Crystal; System; Method; Remark; Minimum interatomic distance between O of the adsorbed molecule and H of the substrate surface [Å]; Minimum interatomic distance between Mo of the adsorbed molecule and N of the substrate surface [Å]; Height of the precursor's Mo relative to the undisturbed layer's topmost non-H atom [Å]; net charge of the adsorbed molecule by Bader charge analysis [e]
a-Si3N4 slab terminated by NH2 (4.3 nm⁻²) and NH (4.3 nm⁻²); "MoO2Cl2 adsorbed on a full inhibitor layer of CF3C2H4SH (bound by CF3C2H4SH + NH2* → C3H4SF3* + NH3; 3.4 per nm²), less one molecule per cell,, 1.16 nm² of surface per supercell"; r2SCAN+rVV10; "one patch of a glass that a learned potential made; the reference layer relaxed to a lower form; the slab has a lower form"; 2.02; 2.36; -2.1; -0.16